Crystal	Case	Method	Remark	Ea,app (from the gas-phase reactant) [eV]
reaction Mo(PhEt)2* → Mo(PhEt)* + PhEt* on Mo(110) precovered with 1.1 PhEt per nm²	1.75 nm² cell, PhEt: ethylbenzene	optB88-vdW//rev-vdW-DF2	the same calculation in rev-vdW-DF2 missed its lab check on clean surfaces' barriers; any barrier to entering the layer is left out; only an estimate, as no saddle converged	-0.72
reaction Ru(cymene)(tmm)* → Ru(cyclo[C(CH(CH3)2)CHCHC(CH2)CHCH])(tmm)* + H* on Ru(0001) precovered with 7.5 CO per nm²	1.59 nm² cell, cymene: p-cymene, tmm: trimethylenemethane	RPBE//rev-vdW-DF2	any barrier to entering the layer is left out	3.57